Crystal	Functional	d_min (film–substrate) [Å]	Interface dipole Δ [eV]
ErMg(110)/MgSc2S4(110) stack	r2SCAN+rVV10	2.49	-0.0670
Rh(100)/Ba2PdF6(100) stack	r2SCAN+rVV10	2.09	0.394
Pm-3m ScAl3(100) on Cmcm AgCuS(010)	r2SCAN+rVV10	2.52	-1.59
NbGe2(10-10)/AlP(110) stack	r2SCAN+rVV10	2.39	-0.984
R-3m As(0001) on Fm-3m SrF2(111)	r2SCAN+rVV10	3.13	0.00329
TbHg(100)/MgAs4(100) stack	r2SCAN+rVV10	2.73	-0.734
Ag(110)/Ba2ZnAs2(010) stack	r2SCAN+rVV10	2.71	2.02
ZrGe(001)/InSiTe3(0001) stack	r2SCAN+rVV10	2.67	-0.680
MoB2(10-14)/RbHoS2(10-14) stack	r2SCAN+rVV10	2.58	1.62
AuZn(111)/BaAgP(0001) stack	r2SCAN+rVV10	3.41	2.87
P63/mmc Pt2Si3(10-10) on P4/nmm SrHBr(001)	r2SCAN+rVV10	2.58	0.575
P63/mmc AuSn(10-10) on Fm-3m NiO(100)	r2SCAN+rVV10	2.17	0.453